Computed values

(10-10) D019 Co<sub>3</sub>Ti surface by DFT (r2SCAN) → vacuum work function 4.35 eV
(-111) triclinic Fe<sub>5</sub>Mn<sub>2</sub> surface (space group P-1, no. 2) by DFT (r2SCAN) → vacuum work function 3.95 eV
(01-18) rhombohedral Cr<sub>2</sub>NbC<sub>2</sub> surface (space group R-3m, no. 166) by DFT (r2SCAN) → vacuum work function 3.93 eV
(110) orthorhombic PbRu<sub>3</sub>Fe<sub>2</sub>Y<sub>12</sub> surface (space group Immm, no. 71) by DFT (r2SCAN) → vacuum work function 3.22 eV